Zr₆Rb₈GeBr₂₀ [No. 225]; r2SCAN+rVV10; electrons per atom (filled shells, Rb 4p): 6.0; band centre from the valence band top (filled shells, Rb 4p): -12.56 eV; electrons per atom (filled shells, Zr 4d): 2.8; band centre from the valence band top (filled shells, Zr 4d): -3.67 eV; electrons per atom (filled shells, Ge 4s): 1.2; band centre from the valence band top (filled shells, Ge 4s): -10.26 eV
SnCoMg [No. 62]; DFT-r2SCAN; electrons per atom (filled shells, Co 3d): 8.1; band centre from the Fermi level (filled shells, Co 3d): -1.74 eV; electrons per atom (filled shells, Sn 5s): 1.6; band centre from the Fermi level (filled shells, Sn 5s): -7.82 eV; electrons per atom (filled shells, Sn 5p): 3.5; band centre from the Fermi level (filled shells, Sn 5p): -2.99 eV
InVNb₂ [No. 123]; DFT-r2SCAN; electrons per atom (filled shells, Nb 4d): 4.3; band centre from the Fermi level (filled shells, Nb 4d): -2.02 eV; electrons per atom (filled shells, V 3d): 3.9; band centre from the Fermi level (filled shells, V 3d): -1.46 eV; electrons per atom (filled shells, In 5s): 1.0; band centre from the Fermi level (filled shells, In 5s): -6.47 eV
SnInMg₂La [No. 63]; DFT-r2SCAN; electrons per atom (filled shells, La 5d): 2.6; band centre from the Fermi level (filled shells, La 5d): -1.69 eV; electrons per atom (filled shells, La 4f): 0.1; band centre from the Fermi level (filled shells, La 4f): -1.37 eV; electrons per atom (filled shells, In 5s): 1.4; band centre from the Fermi level (filled shells, In 5s): -5.13 eV
RuYLiH₆ [No. 216]; DFT-r2SCAN; electrons per atom (filled shells, Y 4d): 1.8; band centre from the valence band top (filled shells, Y 4d): -2.03 eV; electrons per atom (filled shells, Ru 4d): 7.5; band centre from the valence band top (filled shells, Ru 4d): -0.98 eV; electrons per atom (filled shells, H 1s): 1.2; band centre from the valence band top (filled shells, H 1s): -2.79 eV
C₇H₆Cl₂N₄ [No. 14]; r2SCAN+rVV10; electrons per atom (filled shells, C 2p): 2.6; band centre from the valence band top (filled shells, C 2p): -5.02 eV; electrons per atom (filled shells, H 1s): 0.7; band centre from the valence band top (filled shells, H 1s): -5.04 eV; electrons per atom (filled shells, N 2p): 3.3; band centre from the valence band top (filled shells, N 2p): -4.27 eV
PdSO₄ [No. 84]; DFT-r2SCAN; electrons per atom (filled shells, Pd 4d): 8.6; band centre from the valence band top (filled shells, Pd 4d): -1.43 eV; electrons per atom (filled shells, S 3p): 1.2; band centre from the valence band top (filled shells, S 3p): -7.59 eV; electrons per atom (filled shells, O 2p): 4.8; band centre from the valence band top (filled shells, O 2p): -4.44 eV
Ni₅YP₃ [No. 63]; DFT-r2SCAN; electrons per atom (filled shells, Y 4d): 2.2; band centre from the Fermi level (filled shells, Y 4d): -3.30 eV; electrons per atom (filled shells, Ni 3d): 8.8; band centre from the Fermi level (filled shells, Ni 3d): -2.58 eV; electrons per atom (filled shells, P 3p): 3.9; band centre from the Fermi level (filled shells, P 3p): -5.40 eV
Zn₃Ag₂Nb [No. 123]; DFT-r2SCAN; electrons per atom (filled shells, Nb 4d): 4.8; band centre from the Fermi level (filled shells, Nb 4d): -1.92 eV; electrons per atom (filled shells, Ag 4d): 9.9; band centre from the Fermi level (filled shells, Ag 4d): -5.25 eV; electrons per atom (filled shells, Zn 3d): 10; band centre from the Fermi level (filled shells, Zn 3d): -7.54 eV
AgNa₂SbCl₆ [No. 146]; r2SCAN+rVV10; electrons per atom (filled shells, Ag 4d): 9.9; band centre from the valence band top (filled shells, Ag 4d): -2.07 eV; electrons per atom (filled shells, Sb 5s): 2.0; band centre from the valence band top (filled shells, Sb 5s): -7.59 eV; electrons per atom (filled shells, Sb 5p): 1.9; electrons per atom (filled shells, Cl 3p): 5.6
VRb₃Te₂Se₂ [No. 42]; r2SCAN+rVV10; electrons per atom (filled shells, Te 5p): 4.8; band centre from the valence band top (filled shells, Te 5p): -1.18 eV; electrons per atom (filled shells, Se 4p): 4.8; band centre from the valence band top (filled shells, Se 4p): -1.73 eV
Sc₃SiC [No. 127]; DFT-r2SCAN; electrons per atom (filled shells, Sc 3d): 1.8; band centre from the Fermi level (filled shells, Sc 3d): -2.59 eV; electrons per atom (filled shells, Si 3p): 3.4; band centre from the Fermi level (filled shells, Si 3p): -2.70 eV; electrons per atom (filled shells, C 2p): 3.5; band centre from the Fermi level (filled shells, C 2p): -3.04 eV
N₂H₇GaF₄ [No. 12]; r2SCAN+rVV10; electrons per atom (filled shells, H 1s): 0.4; band centre from the valence band top (filled shells, H 1s): -5.77 eV; electrons per atom (filled shells, F 2p): 5.7; band centre from the valence band top (filled shells, F 2p): -1.71 eV
Sc2Mn4Si3C3 [C2/c]; DFT-r2SCAN; electrons per atom (filled shells, Sc 3d): 2.0; band centre from the Fermi level (filled shells, Sc 3d): -3.07 eV; electrons per atom (filled shells, Mn 3d): 5.8; band centre from the Fermi level (filled shells, Mn 3d): -2.87 eV; electrons per atom (filled shells, Si 3p): 3.0; electrons per atom (filled shells, C 2p): 3.4
NpInCsBr₆ [No. 149]; r2SCAN+U; electrons per atom (filled shells, Np 5f): 3.8; band centre from the valence band top (filled shells, Np 5f): -1.81 eV; electrons per atom (filled shells, Br 4p): 5.3; band centre from the valence band top (filled shells, Br 4p): -2.15 eV
Y2AuZn4Al3 [P-4m2]; DFT-r2SCAN; electrons per atom (filled shells, Y 4d): 2.4; band centre from the Fermi level (filled shells, Y 4d): -2.04 eV; electrons per atom (filled shells, Au 5d): 9.6; band centre from the Fermi level (filled shells, Au 5d): -5.00 eV; electrons per atom (filled shells, Zn 3d): 9.9; band centre from the Fermi level (filled shells, Zn 3d): -7.64 eV